Calculations on an O atom (bonded to 1 Ga and 2 Zn; 3.17 Å from the defect) at an O vacancy holding one H (charge -1; as H on metal; the missing O was bonded to 1 In, 1 Ga and 1 Zn; nearest metals In at 1.6 Å, Ga at 1.7 Å, Zn at 2.5 Å, Zn at 2.7 Å and Ga at 3.7 Å) in amorphous InGaZnO4 with LAK on r²SCAN geometries (remark: such values missed their lab check; a learned potential made the glass; metals trap two of the electrons, and in HSE06 such forms are almost never as stable as charge +1) yield a quadrupole coupling C_Q of ¹⁷O of 3.82 MHz.